Computed values

r2SCAN run on Hf2Ti4In3N3 [C2/c] finished: states at the Fermi level per eV per atom of its element (Hf 5d) = 0.48, states at the Fermi level per eV per atom of its element (Ti 3d) = 0.97, states at the Fermi level per eV per atom of its element (In 5s) = 0.012, states at the Fermi level per eV per atom of its element (In 5p) = 0.14, states at the Fermi level per eV per atom of its element (N 2p) = 0.045
r2SCAN run on Pt₅Mg₄Sb₄ [R3m] finished: states at the Fermi level per eV per atom of its element (Pt 5d) = 0.31, states at the Fermi level per eV per atom of its element (Sb 5s) = 0.050, states at the Fermi level per eV per atom of its element (Sb 5p) = 0.54
r2SCAN run on Sn₂ZnAgBa₂ [P6̄m2] finished: states at the Fermi level per eV per atom of its element (Ba 5d) = 0.26, states at the Fermi level per eV per atom of its element (Ag 4d) = 0.083, states at the Fermi level per eV per atom of its element (Zn 3d) = 0.007, states at the Fermi level per eV per atom of its element (Sn 5s) = 0.010, states at the Fermi level per eV per atom of its element (Sn 5p) = 0.77
r2SCAN run on MgAg3Au [Cmcm] finished: states at the Fermi level per eV per atom of its element (Ag 4d) = 0.036, states at the Fermi level per eV per atom of its element (Au 5d) = 0.046
r2SCAN run on Sn₆CuSr [P4/mmm] finished: states at the Fermi level per eV per atom of its element (Sr 4d) = 0.35, states at the Fermi level per eV per atom of its element (Cu 3d) = 0.093, states at the Fermi level per eV per atom of its element (Sn 5s) = 0.10, states at the Fermi level per eV per atom of its element (Sn 5p) = 0.37
r2SCAN run on Pb₂MgEu [P4/mmm] finished: states at the Fermi level per eV per atom of its element (Eu 5d) = 0.49, states at the Fermi level per eV per atom of its element (Eu 4f) = 0.43, states at the Fermi level per eV per atom of its element (Pb 6s) = 0.048, states at the Fermi level per eV per atom of its element (Pb 6p) = 0.37
r2SCAN run on GaIr₆Ti₅ [Immm] finished: states at the Fermi level per eV per atom of its element (Ti 3d) = 0.73, states at the Fermi level per eV per atom of its element (Ir 5d) = 0.24, states at the Fermi level per eV per atom of its element (Ga 4s) = 0.059, states at the Fermi level per eV per atom of its element (Ga 4p) = 0.24
r2SCAN run on VPd6Bi [P4/mmm] finished: states at the Fermi level per eV per atom of its element (V 3d) = 1.73, states at the Fermi level per eV per atom of its element (Pd 4d) = 0.29, states at the Fermi level per eV per atom of its element (Bi 6s) = 0.016, states at the Fermi level per eV per atom of its element (Bi 6p) = 0.56
r2SCAN run on Pd4Ag3 [I4/mmm] finished: states at the Fermi level per eV per atom of its element (Pd 4d) = 0.77, states at the Fermi level per eV per atom of its element (Ag 4d) = 0.052
r2SCAN+rVV10 run on sulphotsumoite (Bi₃Te₂S) finished: states at the Fermi level per eV per atom of its element (Bi 6s) = 0.002, states at the Fermi level per eV per atom of its element (Bi 6p) = 0.037, states at the Fermi level per eV per atom of its element (Te 5s) = 0.006, states at the Fermi level per eV per atom of its element (Te 5p) = 0.007, states at the Fermi level per eV per atom of its element (S 3p) = 0.003
r2SCAN run on BiPt₂Zr₂ [P4/mbm] finished: states at the Fermi level per eV per atom of its element (Zr 4d) = 0.76, states at the Fermi level per eV per atom of its element (Pt 5d) = 0.16, states at the Fermi level per eV per atom of its element (Bi 6s) = 0.12, states at the Fermi level per eV per atom of its element (Bi 6p) = 0.22
r2SCAN run on Pt₄Pd [Immm] finished: states at the Fermi level per eV per atom of its element (Pd 4d) = 1.34, states at the Fermi level per eV per atom of its element (Pt 5d) = 1.58
r2SCAN run on Cu₃RhLa₂ [Pmm2] finished: states at the Fermi level per eV per atom of its element (La 5d) = 0.96, states at the Fermi level per eV per atom of its element (La 4f) = 0.083, states at the Fermi level per eV per atom of its element (Rh 4d) = 0.40, states at the Fermi level per eV per atom of its element (Cu 3d) = 0.096
r2SCAN run on AlWV₄ [Cmmm] finished: states at the Fermi level per eV per atom of its element (V 3d) = 1.06, states at the Fermi level per eV per atom of its element (W 5d) = 0.36, states at the Fermi level per eV per atom of its element (Al 3p) = 0.19
r2SCAN run on ZnPt₃Mg₂ [P3̄m1] finished: states at the Fermi level per eV per atom of its element (Pt 5d) = 0.49, states at the Fermi level per eV per atom of its element (Zn 3d) = 0.009
r2SCAN run on Pu₆P₅Cl [C2/m] finished: states at the Fermi level per eV per atom of its element (Pu 6d) = 0.16, states at the Fermi level per eV per atom of its element (Pu 5f) = 1.49, states at the Fermi level per eV per atom of its element (P 3p) = 0.061, states at the Fermi level per eV per atom of its element (Cl 3p) = 0.024
r2SCAN run on Os₂RbO₆ beta-pyrochlore finished: states at the Fermi level per eV per atom of its element (Os 5d) = 0.58, states at the Fermi level per eV per atom of its element (O 2p) = 0.18
r2SCAN run on SnNi₂Ca [P6₃/mmc] finished: states at the Fermi level per eV per atom of its element (Ca 3d) = 0.21, states at the Fermi level per eV per atom of its element (Ni 3d) = 0.57, states at the Fermi level per eV per atom of its element (Sn 5s) = 0.023, states at the Fermi level per eV per atom of its element (Sn 5p) = 0.43
r2SCAN run on InCoY₂C [P4/mmm] finished: states at the Fermi level per eV per atom of its element (Y 4d) = 0.61, states at the Fermi level per eV per atom of its element (Co 3d) = 0.69, states at the Fermi level per eV per atom of its element (In 5s) = 0.035, states at the Fermi level per eV per atom of its element (In 5p) = 0.33, states at the Fermi level per eV per atom of its element (C 2p) = 0.15
r2SCAN run on SnZnZr₄ [P4/mcc] finished: states at the Fermi level per eV per atom of its element (Zr 4d) = 1.19, states at the Fermi level per eV per atom of its element (Zn 3d) = 0.031, states at the Fermi level per eV per atom of its element (Sn 5s) = 0.018, states at the Fermi level per eV per atom of its element (Sn 5p) = 0.16
r2SCAN+rVV10 run on Y7AuSe5 [Cmcm] finished: states at the Fermi level per eV per atom of its element (Y 4d) = 0.80, states at the Fermi level per eV per atom of its element (Au 5d) = 0.10, states at the Fermi level per eV per atom of its element (Se 4p) = 0.079
r2SCAN run on Hf3Ga [Cmcm] finished: states at the Fermi level per eV per atom of its element (Hf 5d) = 1.00, states at the Fermi level per eV per atom of its element (Ga 4s) = 0.031, states at the Fermi level per eV per atom of its element (Ga 4p) = 0.44
r2SCAN run on Sc2NiPt2Zn [Ibam] finished: states at the Fermi level per eV per atom of its element (Sc 3d) = 0.42, states at the Fermi level per eV per atom of its element (Ni 3d) = 0.35, states at the Fermi level per eV per atom of its element (Pt 5d) = 0.092, states at the Fermi level per eV per atom of its element (Zn 3d) = 0.006
r2SCAN run on Ni₂CaSi [Pmmn] finished: states at the Fermi level per eV per atom of its element (Ca 3d) = 0.15, states at the Fermi level per eV per atom of its element (Ni 3d) = 0.32, states at the Fermi level per eV per atom of its element (Si 3p) = 0.28